At the PET-MAD-S 1.6 (machine-learned potential) level, In5Ga2Sb7 [F222] shows a Voigt–Reuss–Hill shear modulus of 23.23 GPa, a Hill-averaged Young's modulus of 60.79 GPa and a νH of 0.309. According to EAM (force field), a Ti2PtCuAl2(11-20) slab [P-6m2] (slab thickness = 4.3 Å) has a surface energy per unit area of 1.2 J/m2. At the PBEsol level, a Co(10-10) slab [P6/mmm] (slab thickness = 11.2 Å) shows a work function of 4.8 eV. Experimentally, Co (hcp, P63/mmc) has a work function of 5 eV. At the SCAN level, yttrium substituting for hafnium in HfS3 [P21/m] (substitution level 1/8) shows a cell spin magnetic moment of 1 μ_B and a largest atomic spin magnetic moment of 0.072 μ_B. According to HSE06, a neutral vacancy on the sulfur sublattice in Al2SSe2 [Imm2] (45 atoms per supercell) has a calculated largest Eg near the Fermi energy of 3.272 eV and a calculated energy gap between occupied and unoccupied states of 3.272 eV. According to vdW-DF-C09, TiSSe [Cmc21] has a density of states N(E) averaged over approximately EF ± 0.4 eV of 0.344 states/eV per atom. According to r²SCAN, a neutral O interstitial in CaAg2Si2 [I4/mmm] (25-atom cell) has a density of states N(E) averaged over approximately EF ± 0.4 eV of 0.287 states/eV per atom. At the r²SCAN level, a neutral vacancy on the sulfur sublattice (site 2 of 5) in Hf2Zr2TaS10 [P-3m1] (vs. pure elements, 45 atoms/cell) (remark: doubtful: it includes the strain energy of another functional's geometry) shows an E_f of 2.5 eV. According to SCAN+rVV10, a (110) film of IrCoCuAl (about 8 Å thick, with Ru for the outermost Al) (remark: doubtful) has a work function of 5.2 eV. At the PBEsol level, Fe5B2Ga [I4/mcm] shows a formation energy from the elements of -0.2 eV per atom. According to HSE06+D3, a sheet of TaS2H [R3m] (2L) has a calculated bandgap of 3.0 eV. At the SevenNet-l3i5 (machine-learned potential) level, CaNb2Ru3 [P4/mmm] shows a mean atomic volume of 17 Å³/atom.